DFT results

compound; space group; functional; computed band gap Eg [eV]
TiNbO₃N; #1; r2SCAN; 2.4
Sc₂Pt₆B; #225; PBEsol; 0.0
Ba₃Pt₃Al₂; #189; vdW-DF3-opt2; 0.0
GaAlSb2; I-42d; r2SCAN+rVV10; 1.1